DFT results

When monoclinic NaSiB3O7 [P21, no. 4] is calculated with r2SCAN+rVV10, the magnetic moment per atom is 0.00 μB/atom.
We ran r2SCAN+rVV10 on trigonal IrSiTe3 [P-31m, no. 162] and found that its average volume per atom is 27.6 Å³ per atom.
We ran r²SCAN on rhombohedral Sc11V8C19 [R3m, no. 160] and found that its E_f is -0.47 eV per atom.
When BaPtAl4Si2 [P4/mmm] is calculated with r²SCAN, the E_f is -0.63 eV per atom.
We ran r²SCAN on tetragonal Ni2PdGe2 [I4/mmm, no. 139] and found that its magnetic moment per atom is 0.00 μB/atom.
When orthorhombic SrSnTe2 [Pmn21, no. 31] is calculated with r²SCAN, the average volume per atom is 35.8 Å³ per atom.
When rhombohedral Li4MgN2 [R-3m, no. 166] is calculated with r²SCAN, the theoretical density is 1.77 g/cm^3 and the cohesive energy is 2.95 eV per atom.
When monoclinic ScH2Br [P21/m, no. 11] is calculated with r²SCAN, the theoretical density is 3.08 g/cm^3 and the cohesive energy is 3.49 eV per atom.
We ran r²SCAN on Na4Cu2Te2S [Cmcm] and found that its E_f is -0.75 eV per atom.
We ran r2SCAN+U+rVV10 on triclinic Cu9O10 [P-1, no. 2] and found that its theoretical minimum vertical gap between the valence and conduction bands is 0.65 eV.
When monoclinic K3AgSn2O6 [P21, no. 4] is calculated with HSE06, the theoretical minimum vertical gap between the valence and conduction bands is 2.62 eV and the theoretical E_gap with SO coupling is 2.60 eV.
When orthorhombic Pd3Si [Pnma, no. 62] is calculated with PBEsol, the magnetic moment per atom is 0.00 μB/atom.
We ran r²SCAN on orthorhombic NaAlSe2 [Pna21, no. 33] and found that its hydrogenic donor binding energy is 81.09 meV, its a_B* of a hydrogen-like donor is 12.8 Å and its static dielectric constant for point-charge screening is 7.0.
When β-GaS [P63/mmc] is calculated with an optimally tuned hybrid (PBE-based), the tuned fraction of short-range exact exchange is 27.4 % and the position variance ⟨r²⟩ − ⟨r⟩² of the tuning Wannier function is 2.17 Å².
When orthorhombic ScGaO3 [Pnma, no. 62] is calculated with r²SCAN, the theoretical band gap is 5.20 eV.
When a (001)-oriented orthorhombic Pt5Au4B surface [Cmcm, no. 63] (slab: large) is calculated with RPBE, the energy of carbon adsorption with the revised Perdew–Burke–Ernzerhof (RPBE) functional is 4.09 eV, the adsorption energy of CH3 calculated with the RPBE functional is 0.97 eV and the RPBE adsorption energy of C relative to that of CH3 is 3.13 eV.
We ran r²SCAN on a (10-10)-oriented hexagonal CaNi2Zn3 surface [P6/mmm, no. 191] (different surface termination, without spin polarization) and found that its work function φ is 2.84 eV.
We ran rev-vdW-DF2 on rhombohedral Bi2Sb [R-3m, no. 166] and found that its magnetic moment per atom is 0.00 μB/atom.
When a (110)-oriented monoclinic Pt4CuAg3 surface [P2/m, no. 10] is calculated with r2SCAN+rVV10, the surface formation energy is 1.92 J m-2.
When triclinic GaV5F24 [P-1, no. 2] is calculated with r2SCAN+rVV10, the magnetic moment per atom is 0.00 μB/atom.
When BaSrPt2O6 [Pmmn] is calculated with r²SCAN, the theoretical density is 9.03 g/cm^3, the energy above the convex hull of competing phases is 68 meV atom⁻¹ and the cohesive energy is 4.89 eV per atom.
When the (102) surface of Cu6PtO8 [P2/m] (slab: large) is calculated with RPBE (remark: relaxed again to a volume 10% larger than its try's), the adsorption energy of H2O calculated with the RPBE functional is -0.72 eV, the adsorption energy of NH3 calculated with the RPBE functional is -1.39 eV and the E_ads(H2O) − E_ads(NH3) (RPBE) is 0.68 eV.
We ran r²SCAN on monoclinic Sr5Bi2SnO12 [P21/c, no. 14] and found that its B_0 is 118 GPa.
We ran HSE06 on hexagonal CsLaO2 [P63/mmc, no. 194] and found that its theoretical minimum vertical gap between the valence and conduction bands is 4.33 eV.